DFT results

Calculations on B1 SiC ((001) in-plane biaxial strain of +3%, no out-of-plane cell relaxation) with non-SCC DFTB (tight binding) yield a total energy per atom referenced to zero strain of 85.71 meV per atom and an average in-plane stress (tensile positive) of 36.06 GPa.
With DFT-LDA, we obtain for SiGe7 [Pmm2] (+0.5% biaxial strain in the (001) plane) a total energy per atom referenced to zero strain of 0.618 meV per atom and an average in-plane stress (tensile positive) of 0.909 GPa.
Calculations on ZnSnO3 [C2/m] (+1.5% uniaxial strain along [001]) with PW91 yield a total energy per atom referenced to zero strain of 0.874 meV per atom and a longitudinal stress in uniaxial tension (+) or compression (−) of 1.502 GPa.
Calculations on Zn3BeS4 [No. 156] (biaxial ε∥ = +1%, (11-20) plane) with PET-OMat-S (machine-learned potential) yield a total energy per atom referenced to zero strain of 1.719 meV per atom and an average in-plane stress (tensile positive) of 1.445 GPa.
With DFT (PBE), we obtain for ordered Ge1.5Si1.5N4 [No. 5] (biaxial ε∥ = +2.25%, (010) plane) a total energy per atom referenced to zero strain of 9.836 meV per atom and an average in-plane stress (tensile positive) of 6.897 GPa.
With MACE-MPA-0 (machine-learned potential), we obtain for ZnMgGe2O6 [No. 146] (biaxial ε∥ = +1%, (0001) plane) a total energy per atom referenced to zero strain of 2.572 meV per atom and an average in-plane stress (tensile positive) of 3.985 GPa.
With PBE+D3(BJ), we obtain for ordered Cd0.5Zn0.5Cl2 [No. 12] (biaxial ε∥ = -1.2%, (100) plane) a total energy per atom referenced to zero strain of 2.083 meV per atom and an average in-plane stress (tensile positive) of -1.031 GPa.
With MACE-MPA-0 (machine-learned potential), we obtain for orthorhombic WP2 ([100]–[010] shear strain: +3.38%) a total energy per atom referenced to zero strain of 5.742 meV per atom and a shearing stress of 3.727 GPa.
Calculations on PbSnSbCl [R3m] (-1% biaxial strain in the (0001) plane) with DFT (PBEsol) yield a total energy per atom referenced to zero strain of 1.101 meV per atom and an average in-plane stress (tensile positive) of -0.565 GPa.
With PET-OMat-S+D3(BJ) (machine-learned potential), we obtain for ZnCd3Se2Te2 [No. 8] (-3% [001] uniaxial strain, lateral dimensions fixed) a total energy per atom referenced to zero strain of 6.144 meV per atom and a longitudinal stress in uniaxial tension (+) or compression (−) of -2.223 GPa.
With DFT (PBE), we obtain for Ru5GeSi2 [P2/m] (-2% biaxial strain in the (100) plane) a total energy per atom referenced to zero strain of 12.18 meV per atom and an average in-plane stress (tensile positive) of -7.248 GPa.
With PET-OMat-S (machine-learned potential), we obtain for ScNaF4 [No. 174] ((11-20) in-plane biaxial strain of +2%, no out-of-plane cell relaxation) a total energy per atom referenced to zero strain of 5.294 meV per atom and an average in-plane stress (tensile positive) of 3.632 GPa.
With EAM (force field), we obtain for NiPdPtFe [No. 47] (biaxial ε∥ = -1.2%, (001) plane) a total energy per atom referenced to zero strain of 2.079 meV per atom and an average in-plane stress (tensile positive) of -2.213 GPa.
With Tersoff (force field), we obtain for alpha-quartz SiO2 [P3221] (+1.5% uniaxial strain along [1-100]) a total energy per atom referenced to zero strain of 0.763 meV per atom and a longitudinal stress in uniaxial tension (+) or compression (−) of 1.215 GPa.
Calculations on Al3P2As [No. 44] (biaxial ε∥ = +1.6%, (001) plane) with PET-MAD-S 1.6 (machine-learned potential) yield a total energy per atom referenced to zero strain of 3.856 meV per atom and an average in-plane stress (tensile positive) of 1.788 GPa.
Calculations on C [No. 166] (biaxial ε∥ = +1.2%, (0001) plane) with rev-vdW-DF2 yield a total energy per atom referenced to zero strain of 9.340 meV per atom and an average in-plane stress (tensile positive) of 13.66 GPa.